- bare RuAl(110), surface Ru atom (bonded to 6 Al and 4 Ru, and to C and O of the adsorbate; 0.1 Å above the adsorbate-free surface's top heavy atom) beside intact adsorbed CF3COOH, coverage 1.00 per nm²: RPBE ΔSCF on r²SCAN+rVV10 geometries (remark: its lab check passed, but had no case like this) ΔBE(Ru 3d5/2) vs. the substrate peak 0.50 eV